Cs2SiCl5I in I4mm by PET-MAD-S 1.6+D3(BJ) (machine-learned potential) -> mean atomic volume 31.2 Å³/atom
ordered Sn0.5Si0.5S2 in I-4 by LDA -> mean atomic volume 23.0 Å³/atom